Calculated properties

Calculations on tetragonal AuSbO₄ (I4̄) with optB88-vdW (remark: doubtful: it includes the strain energy of another functional's geometry) yield an E_form of -0.51 eV per atom.